Simulation summary

Crystal & Space group & System & Method & Remark & Result \\
\hline
monoclinic Ta$_2$Te$_3$ & P2$_1$/m & sheet, number of layers: 1 & rVV10 & doubtful & density of states within about 0.2 eV of the Fermi energy 0.286 states/eV per atom \\
orthorhombic Mo$_6$NbTi & Amm2 & $\mathrm{V_{Mo}}^{×}$ defect (site 1 of 4), 32-atom supercell & r2SCAN+SOC & - & density of states within about 0.4 eV of the Fermi energy 0.733 states/eV per atom \\
rhombohedral Cu$_2$YMg$_2$Ge$_2$ & R$\bar{3}$m & - & MACE-MPA-0 (machine-learned potential) & - & E$_f$ -0.4 eV atom⁻¹ \\
monoclinic Zn$_2$Fr$_2$Te$_3$ & C2/m & - & HSE & - & m$_e$* 0.36 m_0 \\
W2Mo2S5Te3 & P3m1 & neutral Te vacancy (site 1 of 3), 48-atom cell & r2SCAN+rVV10 & - & total magnetization of the cell 0.077 μ_B; maximum site-projected spin moment 0.020 μ_B \\
trigonal Cd$_2$RbCsP$_2$ & P$\bar{3}$m1 & $\mathrm{V_{Rb}}^{×}$ defect, 24-atom supercell, referenced to the pure elements & mBEEF & doubtful: it includes the strain energy of another functional's geometry & E$_f$ 2.0 eV \\
rhombohedral SnZnRh$_4$Sc$_2$ & R$\bar{3}$m & - & GGA-PBEsol & - & E$_f$ -0.9 eV atom⁻¹ \\
cuprite dicopper oxide & - & $\mathrm{As_{Cu}}$ defect, 1/16 substitution & PBEsol+SOC & doubtful: the moment doesn't fit the electron count, so bands are partly filled on this k-mesh & total magnetization of the cell 0.986 μ_B; maximum site-projected spin moment 0.185 μ_B; largest magnitude of the atomic orbital moment μ$_L$ 0.006 μ_B \\
In2Te & - & (100) film, about 9 Å thick, with Tl for the outermost In & GGA-PBEsol & - & density of states within about 0.2 eV of the Fermi energy 0.419 states/eV per atom \\
Ba3Pd2PtMn3Ga3 & Cm & - & GGA-PBEsol & - & E$_f$ -0.3 eV atom⁻¹ \\
orthorhombic AgPt$_3$Sr$_2$Sb$_4$ & C222 & $\mathrm{Ba_{Sr}}$ defect, 1/6 substitution & r²SCAN & - & density of states within about 0.4 eV of the Fermi energy 0.366 states/eV per atom \\
TiTaMo2 & P4mm & neutral Mo-on-Ti antisite, 32-atom cell & r2SCAN+D3(BJ) & - & density of states within about 0.4 eV of the Fermi energy 0.898 states/eV per atom \\